crystal, case, method, principal ¹³C hyperfine value (smallest in size) [MHz], principal ¹³C hyperfine value (middle in size) [MHz], principal ¹³C hyperfine value (largest in size) [MHz], core-polarization part of the isotropic ¹³C hyperfine coupling [MHz]
diamond (C), "substitutional Si neighboring a single vacancy (Si_C–V_C), charge +1, spin 1/2, about C2h symmetry, nucleus: C with 4 C at 1.54 to 1.56 Å, 2.49 Å from the atom with the most spin, mean of 2 alike", HSE06 hybrid DFT, 4.50, 4.84, 11.4, -2.25
4H-SiC, "Be incorporated on the C sublattice (Be_C), 4H polytype, charge -1, spin 1/2, on the quasi-cubic site of C, about Cs symmetry, nucleus: C with 4 Si at 1.88 to 1.92 Å, 3.08 Å from the atom with the most spin, mean of 2 alike", HSE06 hybrid DFT, 19.1, 19.3, 44.6, -9.00